First-principles data

| compound | system | theory | remark | result |
|---|---|---|---|---|
| 3C-silicon carbide | C–O complex (C_Si–O_C), lowest-energy configuration for each charge state | DD-r2SCAN | not checked against measurements | lowest principal value of the force dipole tensor at defect charge q = +2, Fermi level at the top of the valence band (positive when it dilates the crystal) -21.7 eV; median eigenvalue of P_ij for q = +2 and E_F = E_v (positive = lattice expansion) -21.7 eV; largest principal value of the elastic dipole tensor in charge state +2 with the Fermi level at the VBM (positive for lattice expansion) 4.4 eV |
| amorphous Ga-Zn oxide (Ga:Zn = 5:1) | H atom (neighbours Ga at 2.04 Å (which has 4 O), Ga at 2.14 Å (4 O); nearest O at 2.00 and 2.09 Å) with the most spin in its sphere at interstitial H (charge 0; as H on metal; nearest metals Ga at 2.0 Å, Ga at 2.1 Å, Ga at 2.3 Å, Ga at 2.5 Å and Ga at 3.0 Å) | DFT-r2SCAN | a learned potential made the glass; this form is never the stable one in HSE06 | s-orbital spin population in the atom's PAW sphere 0.288 electrons |
| (001)-oriented monoclinic HfO2 after surface hydroxylation (7.6 × 10¹⁴ OH/cm² in bridging sites) | N atom (in C8H25HfN4; bonded to 2 C and Hf; one of 2 alike) of reacted Hf(NMe2)4 (turned into C8H25HfN4 (with H from the slab, on Hf and O)), surface coverage 0.95 nm⁻² | r2SCAN+rVV10 | other products may be lower | interatomic distance between bonded N and C atoms 1.45 Å; interatomic distance between bonded N and Hf atoms 2.09 Å; z − z(top heavy atom of the adsorbate-free surface) 3.5 Å |
| I atom loss from gaseous PH2I to form PH2 | - | r2SCAN-D4//ωB97X-D3(BJ) | not checked against measurements | D_0 2.08 eV |